## Sb(0001) deposited on B-ended ZrB₂(0001)
r2SCAN+rVV10 results
interface separation energy: 1.60 J/m²
contact angle θ: 0 °
interfacial separation: 2.14 angstrom

## film of orthorhombic Rh₂S₃(001) on orthorhombic Ag₂SeO₄(011)
r2SCAN+rVV10 results
work of separation per unit area: 1.06 J/m²
shortest interatomic distance across the interface: 2.19 angstrom
potential step due to the interface dipole: -0.05 eV

## Ni(001) deposited on Nb₂O₅(111)
r2SCAN+rVV10 results
interfacial separation: 1.45 angstrom

## tetragonal AgGaSe₂(110) grown on tetragonal AgInS₂(110), lattice match 3
r2SCAN+rVV10 results
remark: this method missed its lab check
ΔEv (AgGaSe₂ relative to AgInS₂): 0.34 eV
ΔEc (AgGaSe₂ relative to AgInS₂): 0.36 eV

## Hf₀.₄Zr₀.₆O₂ in contact with Ge
dielectric-dependent PBE0 results
remark: a learned potential made the glass; this method failed its lab check
calculated gate dielectric bandgap: 5.633 eV

## Ru₃In on top of Al₂O₃
r2SCAN with HSE06 band edges results
remark: a learned potential made the glass; doubtful
ΦBp: 4.159 eV

## film of hexagonal NbN(101̄0) on trigonal TiS₂(0001)
r2SCAN+rVV10 results
remark: this method failed a lab check: work of separation
work of separation per unit area: 0.47 J/m²

## P63/mmc Ti2AlC(0001) on Fm-3m CaF2(111)
r2SCAN+rVV10 with HSE06 band edges results
remark: this method failed a lab check: a barrier's change between two metals on one substrate
ΦBn: 2.12 eV
ΦBp: 7.37 eV

## film of cubic Cu(110) on tetragonal InGaAs₂(100) [zincblende (110)]
r2SCAN+rVV10 with HSE06 band edges results
remark: this method failed a lab check: a barrier's change between two metals on one substrate
ΦBn: 0.11 eV
ΦBp: 0.45 eV

## Ni₃Si in contact with GaAs(001)
r2SCAN results
areal energy density of the interface: 1.15 J/m²

## film of rhombohedral LaAlO₃(112̄0) on rhombohedral PrAlO₃(101̄4)
r2SCAN+rVV10 results
work of separation per unit area: 3.71 J/m²
shortest interatomic distance across the interface: 1.89 angstrom
potential step due to the interface dipole: -0.15 eV

## monolayer SnSe₂ stacked on monolayer antimonene
r2SCAN+rVV10 with HSE06 band edges results
remark: unreliable, as it has next to no gap; this method failed a lab check: barrier for holes
ΔEv (antimonene relative to SnSe₂): 1.108 eV